Computed values

reaction Al(C2H5)3* → Al(C2H5)2* + C2H5* on Al-terminated γ-TiAl(110) precovered with 17.5 F per nm², slab cell with a surface area of 1.37 nm² by RPBE//rev-vdW-DF2 (remark: the layer has a lower arrangement that the search missed; the barrier may be too high, as the path starts above the reactants' lowest state; the surface itself rearranges; the search may have missed a lower arrangement of the layer; may include a further rebuilding of the surface; it binds differently on the clean surface) => transition-state energy relative to that on the clean surface, both referenced to the gas phase 0.66 eV
diamond-cubic Ge, iron interstitial (Fe_{i}), charge q = 0, 2S = 2, n_def = 1×10²⁰ cm⁻³ by r2SCAN + T-matrix and Boltzmann transport (remark: this method missed its lab check; leaves out scattering by the defect's spin or reorientation; sensitive to a small gap between the defect's levels) => lattice thermal conductivity suppression (1 − κL/κL,0) at room temperature 30 %, 300 K thermal resistivity rise due to defects 7.0 m K/kW
Al3Nb [I4/mmm, no. 139], neutral vacancy on the aluminum sublattice (V_{Al}), Δμi ≤ 0 and vacancy E_f ≥ 0 as the only bounds on the rich limits, no limits from other compounds by PBEsol on r2SCAN geometries (remark: not checked against measurements) => formation energy in the Nb-rich limit 1.73 eV, formation energy in the Al-rich limit 2.29 eV
V_O–2H complex near the interface of a-ZrO2 on a-Al2O3, in the amorphous Al2O3, 0.1 Å away from interface 1 by r2SCAN meta-GGA (remark: one site in one model; one charge is only metastable; the passivant doesn't stay bonded at the defect; includes a wider rearrangement of the stack; the same calculation in HSE06 missed its lab check) => (+4/+3) charge transition level above the a-ZrO2 VBM 5.08 eV